{"compound": "BaSr7Ti4Tc4O24", "space_group": "P4/mmm", "method": "r2SCAN", "compression modulus [GPa]": 189}
{"compound": "CaMgFeTe3", "space_group": "Pmc2_1, no. 26", "method": "r2SCAN", "volume [Å3/atom]": 31}